We ran r2SCAN0 on Sn8CrSr7F48 (I4/mmm) and found that its average volume per atom is 20.1 Å3/atom.
We ran r²SCAN on Zn2SrP2 (P-3m1) and found that its ΔE for the lowest-energy site swap of two unlike atoms is 3.91 eV.
When CdSrK2Sb2 (Pmc21) is calculated with r²SCAN, the density is 4.26 g/cm3, the decomposition energy ΔE_d (compound minus competing phases) is -14 meV atom⁻¹ and the cohesive energy of the solid is 2.40 eV/atom.
We ran r²SCAN on Ga2Ni6La3 (Im-3m) and found that its formation energy is -0.40 eV/atom.
We ran optB86b-vdW on BTe (P63/mmc) and found that its formation energy is 0.21 eV/atom.
We ran r²SCAN on the (011) surface of Tc4Fe3Ga2 (P-1) and found that its surface energy γ is 2.28 J m-2.
When InHgCuTe3 (C222) is calculated with HSE06, the calculated band gap is 0.63 eV.
We ran RPBE on an ErAsSe(100) slab (Pnma) and found that its DFT-RPBE adsorption energy E_ads of O is 1.07 eV, its RPBE E_ad(CO) is -0.20 eV and its RPBE adsorption energy difference ΔE_O − ΔE_CO is 1.27 eV.
When GaFe3Si2 (P-3m1) is calculated with r²SCAN, the average volume per atom is 10.6 Å3/atom.
When MgAlAsTe (R3m) is calculated with HSE06, the calculated smallest direct gap is 1.77 eV and the calculated band gap with SOC is 1.50 eV.
When a Ti4ZrSr5O15(01-12) slab (R-3m) is calculated with r²SCAN, the surface energy γ is 1.17 J m-2.
When U4Na3O12 (Im-3) is calculated with r²SCAN, the formation energy is -3.16 eV/atom.
We ran r2SCAN+rVV10 on MnGe2Se4 (C2/m) and found that its density is 4.76 g/cm3, its decomposition energy ΔE_d (compound minus competing phases) is 41 meV atom⁻¹ and its cohesive energy of the solid is 3.62 eV/atom.
We ran r²SCAN on a CaFe2O4-type strontium indate(001) slab and found that its surface energy γ is 1.22 J m-2.
We ran HSE06 on In5As3S3 (Pmm2) (carriers: electrons) and found that its smallest vertical energy difference, up to 5 eV, between the electron band and the next band near the conduction band edge in HSE06 is 1.42 eV.
When the (01-12) surface of Cs6SeI4 (R-3c) is calculated with r2SCAN+rVV10, the surface energy γ is 0.20 J m-2.